cation-codoped polar orthorhombic Hf₀.₅Zr₀.₅O₂ containing Ge (6.25% of cation sites) and Ti (6.25% of cation sites), zero pressure, single Hf₁₄Zr₁₄Ge₂Ti₂O₆₄ SQS realization, uniform (no nucleation or domain walls) switching through the tetragonal phase by PBEsol (remark: not checked against measurements) => switching barrier E_b 34.3 meV per formula unit, energy of the polarization-reversed state with respect to the starting state, for a fixed dopant arrangement 7.9 meV per formula unit, c-axis spontaneous polarization, half the polarization change on switching 44.1 μC/cm²